Simulation summary

Phosphorus atoms randomly occupying cobalt lattice sites in hexagonal Co [No. 194] (3.1 defects per 100 lattice sites, initialized ferromagnetically, no phonons, orientationally averaged) was studied in PBEsol + Kubo-Greenwood (remark: not checked against measurements), where its spin-up residual resistivity (spin parallel to the initial moments) equals 40 uOhm cm and its spin-resolved residual resistivity for spin opposite to the starting magnetization equals 73 uOhm cm.